Simulation summary

ordered Cd0.2Hg0.8Se [Imm2, orthorhombic] was studied in PBEsol, where its ΔHf equals -0.27 eV per atom.

Within PBEsol, SnCaCu2Se4 [I-42m, tetragonal] is found to have a ΔHf of -0.61 eV per atom.

Fe3LaSrO7 [Cmm2, orthorhombic] was studied in PBE+U, where its ΔHf equals -2.43 eV per atom.

Within PBE, Ni6RuIrSi8 [Pm, monoclinic] (remark: doubtful: it includes the strain energy of another functional's geometry) is found to have a ΔHf of -0.52 eV per atom.

OsNbLi2N6 [R-3, rhombohedral] was studied in WC (remark: doubtful: it includes the strain energy of another functional's geometry), where its ΔHf equals 0.28 eV per atom.

Hf2SrCaO6 [P4/mmm, tetragonal] was studied in r2SCAN, where its ΔHf equals -3.65 eV per atom.

Within PBEsol, Fe2CoNi [Pmmm] is found to have a ΔHf of 0.01 eV per atom.

Within MACE-MPA-0 (machine-learned potential), Nb3Ta3C2P4 [P-3m1, trigonal] is found to have a ΔHf of -0.53 eV per atom.

SnGe3SSe3 [Pmm2, orthorhombic] was studied in PBE (remark: doubtful: it includes the strain energy of another functional's geometry), where its ΔHf equals -0.25 eV per atom.

Within PBE, Mg3S2Se [P3m1, trigonal] (remark: doubtful: it includes the strain energy of another functional's geometry) is found to have a ΔHf of -1.36 eV per atom.

Within PBEsol, AlGaY6N8 [C2/m, monoclinic] is found to have a ΔHf of -1.46 eV per atom.

MnFe2Pt4Ni5 [Pmmm] was studied in PBE (remark: doubtful: it includes the strain energy of another functional's geometry), where its ΔHf equals -0.20 eV per atom.

InGaS2 [P-6m2] was studied in r2SCAN+D3(BJ), where its ΔHf equals -0.76 eV per atom.

Within rSCAN, Ca2ZrTiO6 [Fm-3m] (remark: doubtful: it includes the strain energy of another functional's geometry) is found to have a ΔHf of -3.43 eV per atom.

Within WC, ordered CdS0.5Se0.5 [P3m1, trigonal] is found to have a ΔHf of -0.60 eV per atom.

YGaN2 [P3m1] was studied in r2SCAN, where its ΔHf equals -0.99 eV per atom.